DFT results

With HSE, we obtain for the neutral Pbᵢ defect in PbCl₂ (space group No. 225) (24-site supercell) a computed largest E_g near the Fermi energy of 1.954 eV and a computed occupied-unoccupied gap of 1.266 eV. When undoped PbCl2 (orthorhombic, Pnma) is measured, the band gap is 4.88 eV (298 K).